First-principles data

| Formula | Functional | Result |
|---|---|---|
| O-bridged dimer H2N–Si–O–Si(O)(O)–CH3 (strain ε = +0.5%) | VASP (PBE, half hole) | O(1s) core-electron binding energy shift -0.36 eV; ΔBE(Si 2p, right atom) 3.41 eV |
| O-bridged dimer H3CO–Si–O–Si(NH)–CN (strain ε = +1.5%) | Quantum ESPRESSO (PBE, equivalent core) | O(1s) core-electron binding energy shift -0.12 eV; Si 2p chemical shift for the left atom 1.70 eV; ΔBE(Si 2p, right atom) 1.75 eV |
| +1% strained H3CO-Si-O-Si(O)-Br surface dimer | VASP (PBE, initial state) | O(1s) core-electron binding energy shift -0.44 eV; Si 2p chemical shift for the left atom 0.71 eV; ΔBE(Si 2p, right atom) 1.16 eV |
| HO–Si–NH–Si(O)–Cl dimers | VASP (PBE, half hole) | O(1s) core-electron binding energy shift -0.53 eV; Si 2p chemical shift for the left atom 1.32 eV; ΔBE(Si 2p, right atom) 2.01 eV |
| H3C–Si–Si–OCH3 dimer with one S atom inserted into the dimer bond | Quantum ESPRESSO (PBE, equivalent core) | O(1s) core-electron binding energy shift -0.17 eV; Si 2p chemical shift for the left atom 0.68 eV; ΔBE(Si 2p, right atom) 1.24 eV |
| NH-bridged dimer HO–Si(NH)–NH–Si–SH subjected to −1% strain | Quantum ESPRESSO (PBE, equivalent core) | O(1s) core-electron binding energy shift 0.04 eV; ΔBE(Si 2p, right atom) 1.23 eV |
| sulfur-bridged dimer F-Si(O)(O)-S-Si-OH strained by −1.5% | VASP (PBE, half hole) | O(1s) core-electron binding energy shift 0.08 eV; ΔBE(Si 2p, right atom) 1.47 eV |
| H3CO-Si(NH)(O)-O-Si-CCH dimer structure (ε = +1%) | r2SCAN ΔSCF with a full core hole | O(1s) core-electron binding energy shift 0.01 eV; ΔBE(Si 2p, right atom) 1.46 eV |
| H3CO–Si(O)–Si–OH surface dimer | VASP (PBE, initial state) | O(1s) core-electron binding energy shift 0.00 eV; Si 2p chemical shift for the left atom 0.56 eV; ΔBE(Si 2p, right atom) 0.36 eV |
| H–Si–Si–OH dimer with S inserted into the dimer bond (+0.5% applied strain) | Quantum ESPRESSO (PBE, equivalent core) | O(1s) core-electron binding energy shift 0.08 eV; Si 2p chemical shift for the left atom 0.49 eV |
| O-bridged dimer H2N–Si–O–Si(CH2)–NH2 (strain ε = +2%) | r2SCAN ΔSCF with a full core hole | O(1s) core-electron binding energy shift -0.60 eV; ΔBE(Si 2p, right atom) 1.51 eV |
| H3CO-Si(NH)(O)-O-Si-H dimer configuration at ε = −1% | Quantum ESPRESSO (PBE, equivalent core) | O(1s) core-electron binding energy shift 1.08 eV; Si 2p chemical shift for the left atom 3.51 eV |
| +1.5%-strained H2N–Si–CH2–Si(O)(O)–F dimer structure | r2SCAN ΔSCF with a full core hole | O(1s) core-electron binding energy shift -0.32 eV; ΔBE(Si 2p, right atom) 3.32 eV |
| H–Si–O–Si–H dimers | VASP (PBE, half hole) | O(1s) core-electron binding energy shift -1.10 eV; Si 2p chemical shift for the left atom 1.08 eV |
| HO–Si(O)(O)–Si–SH surface dimer | Quantum ESPRESSO (PBE, equivalent core) | O(1s) core-electron binding energy shift 0.67 eV; Si 2p chemical shift for the left atom 2.92 eV; ΔBE(Si 2p, right atom) 0.69 eV |
| H3C–Si(O)–Si–OH dimers at −2% strain | VASP (PBE, initial state) | O(1s) core-electron binding energy shift 0.04 eV; Si 2p chemical shift for the left atom 0.36 eV |
| NC–Si–NH–Si–OH surface dimer | Quantum ESPRESSO (PBE, equivalent core) | O(1s) core-electron binding energy shift -0.04 eV; N(1s) core-electron binding energy shift -1.05 eV; Si 2p chemical shift for the left atom 1.37 eV; ΔBE(Si 2p, right atom) 1.35 eV |
| HO–Si(O)(O)–Si–H dimers | r2SCAN ΔSCF with a full core hole | O(1s) core-electron binding energy shift 0.67 eV; Si 2p chemical shift for the left atom 2.67 eV; ΔBE(Si 2p, right atom) 0.44 eV |
| HO–Si(O)(O)–NH–Si–H dimers | Quantum ESPRESSO (PBE, equivalent core) | O(1s) core-electron binding energy shift 0.99 eV; Si 2p chemical shift for the left atom 3.90 eV; ΔBE(Si 2p, right atom) 1.07 eV |
| F–Si(O)–Si(O)–H dimers at −1% strain | VASP (PBE, initial state) | O(1s) core-electron binding energy shift -0.35 eV; Si 2p chemical shift for the left atom 0.74 eV |
| HO–Si(O)–O–Si–SH dimers at +0.5% strain | VASP (PBE, half hole) | O(1s) core-electron binding energy shift -0.28 eV; ΔBE(Si 2p, right atom) 1.53 eV |
| dimer configuration with oxygen bridging F–Si on the left and Si(O)–OH on the right | Quantum ESPRESSO (PBE, equivalent core) | O(1s) core-electron binding energy shift 0.44 eV; Si 2p chemical shift for the left atom 2.13 eV; ΔBE(Si 2p, right atom) 2.27 eV |
| H2N–Si(O)–O–Si(O)–OH surface dimer at +0.5% strain | VASP (PBE, half hole) | O(1s) core-electron binding energy shift -0.01 eV; ΔBE(Si 2p, right atom) 1.96 eV |
| surface of H2N–Si(O)–NH–Si(NH)–NH2 dimers strained by −1% | VASP (PBE, half hole) | O(1s) core-electron binding energy shift -1.04 eV; ΔBE(Si 2p, right atom) 1.43 eV |